Experimentally, AlSb (F-43m) has a band gap of 1.6 eV (300 K). AlSb [Cmcm] was studied in HSE06+D3(BJ), where its theoretical VBM–CBM gap equals 0.00 eV.
Within DFT-PBEsol, Ba3RuSb2O6 [P-3m1] is found to have a theoretical VBM–CBM gap of 0.00 eV.
As measured, InSe (phase not stated) has a band gap of 1.26 eV. InSe [C2/m] was studied in HSE06+D3 (remark: doubtful: the k-points may have missed a band edge, or a crossing of bands), where its theoretical VBM–CBM gap equals 1.91 eV.
ZnAg2SiO4 [Pc] was studied in DFT-HSE06, where its theoretical VBM–CBM gap equals 2.24 eV.
InRbAsH [P63mc] was studied in DFT-HSE06, where its theoretical VBM–CBM gap equals 1.50 eV.
Within DFT-HSE06, Al4InRh5 [P4/mmm] is found to have a theoretical VBM–CBM gap of 0.00 eV.
Within DFT-HSE06, Ag3PO4 [P-43n] is found to have a theoretical VBM–CBM gap of 1.80 eV.
Within DFT-HSE06, SiSn [P4122] (shear strain of +3.6% between the [100] and [001] directions) is found to have a theoretical VBM–CBM gap of 0.30 eV.
Ge6Se5Te [C2/m] (under 4 GPa) was studied in BEEF-vdW (remark: doubtful: so small a gap may close between the k-points), where its theoretical VBM–CBM gap equals 0.06 eV.
Mn3Nb2Zr [I4/mmm] was studied in DFT-PBEsol, where its theoretical VBM–CBM gap equals 0.00 eV.
Pt4MgCa2Ge3 [P-4m2] ((110) in-plane biaxial strain of -1%) was studied in DFT-PBEsol, where its theoretical VBM–CBM gap equals 0.00 eV.
SnZnMn6N2 [P4/mmm] (under uniaxial strain of +3% in the [100] direction, other dimensions fixed) was studied in PBEsol+DMFT, where its theoretical VBM–CBM gap equals 0.00 eV.